Calculated properties

r2SCAN+rVV10 run on As4 Ti3 in No. 220 finished: ρ = 6.29 g/cm^3, cohesive energy (E_coh) = 4.57 eV per atom, total density of states (TDOS) at EF = 0.283 per eV per atom
r2SCAN run on Mo2 O7 Sr2 in No. 160 finished: ρ = 5.41 g/cm^3, E_compound − E_competing phases = 158 meV/atom, cohesive energy (E_coh) = 5.71 eV per atom, total density of states (TDOS) at EF = 0.23 per eV per atom